Simulation summary

amorphous InGaZnO4 of low density (5.24 g/cm³), In atom (bonded to 5 O at 2.04 to 2.31 Å), defect-free, quenched sample 4 by r²SCAN with semicore states (remark: such values missed their lab check, which had only other elements; a learned potential made the glass) -> quadrupole coupling C_Q of ¹¹⁵In -405 MHz
amorphous InGaZnO_x (In/Ga/Zn molar ratio 2/1/1), In atom (bonded to 6 O at 2.05 to 2.49 Å), defect-free, quenched sample 2 by HSE06 on r²SCAN geometries (remark: such values missed their lab check, which had only other elements; a learned potential made the glass) -> quadrupole coupling C_Q of ¹¹⁵In -119 MHz